Computed values

the gas-phase ion-pair formation e⁻ + CoCp(OH2) → CoCp⁻ + H2O⁺ + e⁻
functional: r2SCAN-D4//ωB97X-D3(BJ)
remark: not checked against measurements; a structure keeps a stray imaginary mode
Eth (thermochemical, 0 K): 12.32 eV

WCl2Br + Cl⁻ channel of DEA to gaseous WCl3Br
functional: B2GP-PLYP-D3(BJ)//ωB97X-D3(BJ)
remark: not checked against measurements
Eth (thermochemical, 0 K): 0.44 eV

TaCl + Br⁻ channel of DEA to gaseous TaClBr
functional: B2GP-PLYP-D3(BJ)//ωB97X-D3(BJ)
remark: not checked against measurements; includes a large, rough spin-orbit shift; a ground state's spin is unsure; spin-contaminated
Eth (thermochemical, 0 K): 1.28 eV

polar dissociation of an isolated WF3(NH2) molecule to WF2(NH2)⁺ and F⁻ by electron impact
functional: B2GP-PLYP-D3(BJ)//ωB97X-D3(BJ)
remark: not checked against measurements; a ground state's spin is unsure
Eth (thermochemical, 0 K): 9.62 eV

the gas-phase dissociative electron attachment e⁻ + YOF → YF⁻ + O
functional: r2SCAN-D4//ωB97X-D3(BJ)
remark: not checked against measurements
Eth (thermochemical, 0 K): 6.00 eV

gas-phase dissociative electron attachment e⁻ + BMe(NEtMe) → B(NEtMe) + CH3⁻
functional: B2GP-PLYP-D3(BJ)//ωB97X-D3(BJ)
remark: not checked against measurements
Eth (thermochemical, 0 K): 2.97 eV

gas-phase ion-pair formation e⁻ + NEtMe2 → CH3N(CH2)CH2CH3⁺ + H⁻ + e⁻, parent molecule: ethyldimethylamine
functional: PBE0-D3(BJ)//ωB97X-D3(BJ)
remark: not checked against measurements
Eth (thermochemical, 0 K): 8.63 eV

gas-phase electron-impact dissociative ionization CoCl2(C2H4) + e⁻ → C2H4⁺ + CoCl2 + 2e⁻
functional: B2GP-PLYP-D3(BJ)//ωB97X-D3(BJ)
remark: not checked against measurements
Eth (thermochemical, 0 K): 10.81 eV